DFT results

formula & space group & functional & CBM effective mass [m_e] \\
\hline
Cs$_{2}$Cu$_{2}$PdBr$_{6}$ & C2/m, no. 12 & r²SCAN+rVV10 & 2.40 \\
Mg2ZrS4 & P4122 & r2SCAN & 0.83 \\